Calculations on thermal ALD of RhSi on Si-terminated MnP-type RhSi(011) (axes b < a < c) from [RhCl(CO)2]2, then SiHCl3, then H2 (doses: 10 Pa for 2 s then 100 Pa for 10 s then 100 Pa for 10 s, with 5 s purges) with a mean-field microkinetic model on r²SCAN+rVV10//rev-vdW-DF2 (worse than guessing on published processes) (remark: this model missed its lab check; growth from the precursor alone may be false; the model has no sink for the precursor's carbon, so any that stays limits growth; saturation is unsure, as dense layers rebuild the surface; no growth of RhSi; that may be false, as this functional puts deposition too far uphill) yield a net number of Rh atoms deposited per unit area per cycle at 100 °C of 0.016 atoms/nm² and a net number of Si atoms deposited per unit area per cycle at 100 °C of 0.018 atoms/nm².